DFT results

* CuTe/CdTe(001) Schottky contact: r2SCAN with HSE06 band edges (remark: this method failed its lab check) electron barrier 0.63 eV, hole barrier 0.61 eV
* ZrH2(112)/InTaO4(010) stack: r2SCAN+rVV10 with HSE06 band edges (remark: this method failed a lab check: a barrier's change between two metals on one substrate) electron barrier 1.53 eV, hole barrier 3.83 eV
* V3Rh on SiGe(110): r2SCAN with HSE06 band edges (remark: this method failed its lab check) electron barrier 0.76 eV, hole barrier 0.28 eV
* CaPb3/CdS(000-1) Schottky contact: r2SCAN with HSE06 band edges (remark: this method failed its lab check) electron barrier -0.53 eV, hole barrier 2.70 eV